Computed values

| Formula | System | Theory | Remark | C_Q(¹⁷O) [MHz] |
|---|---|---|---|---|
| InGaZnO$_{4}$ in the amorphous state | O atom (bonded to 1 In, 1 Ga and 1 Zn; to 2 In, 1 Ga and 1 Zn without the defect; 2.95 Å from the defect) at an O vacancy (charge 0; the missing O was bonded to 2 In and 2 Zn; nearest metals In at 1.4 Å, Zn at 1.8 Å, In at 2.4 Å, Zn at 2.8 Å and In at 3.8 Å) | HSE06 on r2SCAN geometries | such values missed their lab check; a learned potential made the glass | 4.97 |